tetragonal ordered Cd₀.₂₅Hg₀.₅Zn₀.₂₅Te (P4̄2m, tetragonal), B incorporated on the Zn sublattice, 1 in 4 by PET-OMat-S+D3(BJ) (machine-learned potential) → energy of substitution 2.39 eV
ZrI₂Cl (Ama2), Zr-site Ta (Ta(Zr)), on 1 of 8 sublattice sites by optB88-vdW → energy of substitution 2.82 eV
NbSiSe (P4/nmm), Si-site Ga (Ga(Si)), on 1 of 8 sublattice sites by PET-OMat-S (machine-learned potential) (remark: doubtful: it includes the strain energy of another functional's geometry) → energy of substitution 0.51 eV
filled beta-Mn-type Ni₂Mo₃N, N-site C (C(N)), on 1 of 4 sublattice sites by DFT-r2SCAN → energy of substitution 1.13 eV